First-principles data

MACE-MPA-0 (machine-learned potential) gives Cu2Rh [Immm] a heat of formation of 0.07 eV per atom.